| Compound | Space group | Theory | Result |
|---|---|---|---|
| NaHgMnCl6 | C2/c | r²SCAN+U+rVV10 | magnetic moment 0.00 μB per atom |
| BiGa2Sr6 | Immm, No. 71 | r²SCAN | mean Bader effective charge QB of Sr 1.12 e; mean Bader effective charge QB of Ga -2.01 e; mean Bader effective charge QB of Bi -2.14 e |
| SnBaS2 | Pmc21, No. 26 | r²SCAN+rVV10 | effective electron mass in the b direction 0.26 m_0; electron m* (∥ a) 0.33 m_0; electron effective mass me* along the c direction 0.53 m_0 |
| PaHBr2 | R3m, No. 160 | r²SCAN+rVV10 | magnetic moment on the protactinium atom 1.16 μB; magnetic moment on the hydrogen atom 0.03 μB |
| Cr3MnNa3Se8 | R-3m, No. 166 | r²SCAN | depth of the other spin channel's band edge below the valence band maximum 0.13 eV; onset of opposite-spin states above the bottom of the conduction band 1.22 eV |
| potassium hexafluoroplatinate(V) | R-3m, No. 166 | r²SCAN | magnetic moment on the platinum atom 0.37 μB; magnetic moment on the fluorine atom 0.08 μB |
| ordered Sr0.5Ca0.5O | P4/mmm, No. 123 | r²SCAN shifted to the HSE06 gap | refractive index extrapolated to infinite wavelength 1.82; ε_inf 3.32; optical constant n at 589 nm 1.85; long-wavelength refractive-index anisotropy 0.001; optical anisotropy Δn (589 nm) 0.001; constringence 39 |
| Cu2MgY2 | P4/mbm, No. 127 | r²SCAN | optical absorption per unit volume of a small spherical particle in water between 400 and 700 nm 25 μm²/μm³; optical absorption per unit volume of a small spherical particle in water between 700 and 1350 nm 5.5 μm²/μm³ |